Simulation summary

1. dissociation of MoCl₅* into MoCl₄* and Cl* on the Si-terminated Mo₃Si(110) surface precovered with 8.9 Si atoms/nm², cell cross-section 1.35 nm^2: r2SCAN+rVV10//rev-vdW-DF2 (remark: the same calculation in rev-vdW-DF2 missed its lab check on clean surfaces' barriers; further bonds break past the saddle) ETS − E(separately adsorbed products) 1.14 eV, transition-state level on the energy profile, with the gas-phase reactant as zero -2.59 eV, coverage-induced shift of the transition-state energy from its clean-surface value, both relative to the gas phase 0.95 eV